crystal & space group & system & method & result & observed \\
\hline
CdBeO2 & Pca21 & no spin & r2SCAN meta-GGA & ρ 6.30 g/cc; cohesion energy 4.72 eV/atom & - \\
Ti2P & Pnma & - & r2SCAN meta-GGA & ρ 4.77 g/cc; energy relative to competing phases -20 meV per atom; cohesion energy 5.42 eV/atom; DOS at the Fermi level 0.80 per eV per atom & Ti2P (phase not stated): density 4.67 g/cm³ (X-ray) \\
TiSn$_{2}$As$_{4}$ & P$\bar{3}$m1 & - & r²SCAN+rVV10 & ρ 5.42 g/cc; energy relative to competing phases 115 meV per atom; cohesion energy 3.69 eV/atom; DOS at the Fermi level 0.17 per eV per atom & - \\
AuScGeO$_{5}$ & Cc & - & r2SCAN meta-GGA & ρ 7.38 g/cc; energy relative to competing phases 158 meV per atom; cohesion energy 4.99 eV/atom & - \\
RuSiO6 & P-1 & - & r²SCAN+U+rVV10 & ρ 3.61 g/cc; energy relative to competing phases 79 meV per atom & - \\
AgPSe & Pnma & - & r²SCAN+rVV10 & ρ 5.39 g/cc; energy relative to competing phases 62 meV per atom; cohesion energy 3.20 eV/atom; DOS at the Fermi level 0.14 per eV per atom & - \\
Mn$_{2}$IrGe & P4/mmm & - & r2SCAN meta-GGA & ρ 11.06 g/cc; energy relative to competing phases 17 meV per atom; cohesion energy 4.71 eV/atom; DOS at the Fermi level 0.36 per eV per atom & - \\
BaSn$_{2}$O$_{5}$ & Immm & - & r2SCAN meta-GGA & ρ 6.94 g/cc; energy relative to competing phases 329 meV per atom; cohesion energy 4.76 eV/atom & - \\
Mn$_{13}$O$_{16}$(PO$_{4}$)$_{2}$ & F222 & - & r²SCAN+U & ρ 4.61 g/cc; energy relative to competing phases 16 meV per atom & - \\
beta-HgS & F-43m & - & r²SCAN+rVV10 & ρ 7.54 g/cc; cohesion energy 2.11 eV/atom; DOS at the Fermi level 0.004 per eV per atom & density 7730 kg/m³ (β, 298 K), cohesive energy 95 kcal/mol (four-coordinate structure) \\
Mo$_{3}$As$_{5}$ & P$\bar{6}$m2 & - & r²SCAN+rVV10 & ρ 7.76 g/cc; energy relative to competing phases 230 meV per atom; cohesion energy 4.24 eV/atom; DOS at the Fermi level 0.67 per eV per atom & - \\
Mn$_{2}$CoZn & Imm2 & - & r2SCAN meta-GGA & ρ 7.50 g/cc; energy relative to competing phases 64 meV per atom; cohesion energy 3.29 eV/atom; DOS at the Fermi level 0.50 per eV per atom & - \\
MgZrSe$_{3}$ & Imma & - & r²SCAN+rVV10 & ρ 4.61 g/cc; energy relative to competing phases 44 meV per atom; cohesion energy 4.67 eV/atom & - \\
RbAgSnBi$_{2}$ & C2/m & - & r2SCAN meta-GGA & ρ 6.84 g/cc; energy relative to competing phases 57 meV per atom; cohesion energy 2.45 eV/atom; DOS at the Fermi level 0.25 per eV per atom & - \\
RuCu3Si3 & P21/m & - & r2SCAN meta-GGA & ρ 6.99 g/cc; cohesion energy 4.76 eV/atom; DOS at the Fermi level 0.214 per eV per atom & - \\
Ca2VO4 & Cmce & - & r²SCAN+U & ρ 3.90 g/cc; energy relative to competing phases 12 meV per atom & - \\
Mn$_{2}$Ga$_{3}$Si$_{2}$ & I4/mmm & - & r2SCAN meta-GGA & ρ 6.48 g/cc; cohesion energy 3.47 eV/atom; DOS at the Fermi level 0.429 per eV per atom & - \\
WB$_{6}$ & R$\bar{3}$m & - & r2SCAN meta-GGA & ρ 7.43 g/cc; energy relative to competing phases 134 meV per atom; cohesion energy 6.49 eV/atom; DOS at the Fermi level 0.30 per eV per atom & - \\
BaGa$_{2}$MoS$_{6}$ & Pc & - & r2SCAN meta-GGA & ρ 3.70 g/cc; energy relative to competing phases 54 meV per atom; cohesion energy 4.33 eV/atom & - \\
Li$_{2}$CoH$_{2}$ & I4/mmm & - & r²SCAN+rVV10 & ρ 3.02 g/cc; energy relative to competing phases 206 meV per atom; cohesion energy 2.76 eV/atom; DOS at the Fermi level 0.09 per eV per atom & - \\
NiCu$_{2}$GeP$_{4}$ & Pmn2$_{1}$ & - & r²SCAN+rVV10 & ρ 5.20 g/cc; energy relative to competing phases 157 meV per atom; cohesion energy 4.02 eV/atom; DOS at the Fermi level 0.27 per eV per atom & - \\
InZr$_{2}$TiN$_{5}$ & Pnma & - & r2SCAN meta-GGA & ρ 6.08 g/cc; cohesion energy 6.00 eV/atom & - \\
CoPd$_{3}$Cu$_{4}$ & Im$\bar{3}$m & - & r2SCAN meta-GGA & ρ 10.17 g/cc; energy relative to competing phases 73 meV per atom; cohesion energy 4.11 eV/atom; DOS at the Fermi level 0.27 per eV per atom & - \\
LuNbO3 & Immm & - & r2SCAN meta-GGA & ρ 8.59 g/cc; energy relative to competing phases 111 meV per atom; cohesion energy 6.99 eV/atom & - \\